First-principles data

Formula; Symmetry; System; Method; Remark; Result
CaCN2; #194; -; DFT-PBEsol; doubtful; "mean lattice thermal conductivity at 300 K 16.02 W/(m K); lattice thermal conductivity across the c axis at 300 K 16.42 W/(m K); lattice thermal conductivity along the c axis at 300 K 15.23 W/(m K); mean lattice thermal conductivity at 300 K with a single isotope of each element 16.24 W/(m K)"
ordered Mg0.75Zn0.25Se; #38; -2% biaxial strain in the (010) plane; r2SCAN+D4; -; "mean electronic relative permittivity 4.503; long-wavelength refractive index (mean over directions) 2.122"